Formula	Space group	System	Method	Remark	Result	experiment
(010) VNiGe surface	P2₁/m	6.1 Å thick film	GGA-PBEsol	-	mean density of states in a window of roughly ±0.2 eV centred on E_F 0.955 states/eV per atom	-
TaNbW₂	F4̄3m	Pb incorporated on the Nb sublattice (Pb_Nb), 1 of 8 replaced	r2SCAN+SOC	doubtful	substitutional energy 2.45 eV	-
(100) Sr₂Ag₂Ga surface	C2/c	15.0 Å thick film	HISS	doubtful	mean density of states in a window of roughly ±0.2 eV centred on E_F 0.452 states/eV per atom	-
Pt2Sn3	P63/mmc, no. 194	substitutional rhenium impurity at the tin site (6-fold site), doped with 16.7% rhenium	r²SCAN	-	mean density of states in a window of roughly ±0.4 eV centred on E_F 0.301 states/eV per atom; spin polarization around the Fermi energy 25.85 %; net spin magnetic moment per cell 1.695 μB; maximum site-projected spin moment 1.725 μB	-
Nb₂W₂SeTe₇	P3m1	Sb incorporated on the Te sublattice (Sb_Te) (site 6 of 7), 1 of 21 replaced	HSE	-	mean density of states in a window of roughly ±0.4 eV centred on E_F 0.396 states/eV per atom	-
TaNb₄Si₃	C2/c	Ga incorporated on the Si sublattice (Ga_Si) (next to 8 Nb and 2 Si), 1 of 12 replaced	HSE	-	mean density of states in a window of roughly ±0.4 eV centred on E_F 0.412 states/eV per atom	-
VMnFeAl	F4̄3m	-	PBEsol+DMFT	-	largest screened d-shell local moment in the paramagnetic phase 0.655 μB; largest instantaneous d-shell moment m_inst 1.995 μB	-
(010) ZrPt₄Pd surface	Cmcm	11.9 Å thick film	r²SCAN	-	workfunction 4.74 eV	-
HfTiAsP	P3̄m1	-	r²SCAN	-	volume per atom 17.5 Å^3/atom	-
Fr2Se	Fm-3m	(110) surface, 14.9 Å film	GAM	-	surface energy per unit area 0.17 J/m²	-
CaFe₄Sb₁₂ skutterudite	-	Ge incorporated on the Sb sublattice (Ge_Sb), 1 of 24 replaced	GGA-PBEsol	-	mean density of states in a window of roughly ±0.4 eV centred on E_F 0.710 states/eV per atom; spin polarization around the Fermi energy -46.82 %; net spin magnetic moment per cell 4.789 μB; maximum site-projected spin moment 0.707 μB	-
CdAs2	I4122	Pt substituting for Cd, 1 in 8	HSE	-	calculated widest band gap in the vicinity of the Fermi level 0.701 eV; calculated energy gap between occupied and unoccupied states 0.701 eV	undoped CdAs2 (I4122): band gap = 1.0 eV (298 K)
Ga3Al4P6Sb	R3m	neutral Sb-on-P antisite (site 4 of 6), 42-atom cell	GGA-PBEsol	-	mean density of states in a window of roughly ±0.4 eV centred on E_F 0.070 states/eV per atom	-
Cu₄MnNiGe₂S₈	Amm2	-	r²SCAN	doubtful: it includes the strain energy of another functional's geometry	enthalpy of mixing ΔH_mix from the I4̄2m end members Cu₂MnGeS₄ and Cu₂NiGeS₄ -0.417 meV atom⁻¹	-
Zr2Co2Al	Immm	(100) surface, 4.0 Å film	SevenNet-l3i5 (machine-learned potential)	-	surface energy per unit area 1.77 J/m²	-
CuAlSeTe	Cc	(010) surface, 8.2 Å film	WC	doubtful: it includes the strain energy of another functional's geometry	surface energy per unit area 0.48 J/m²	-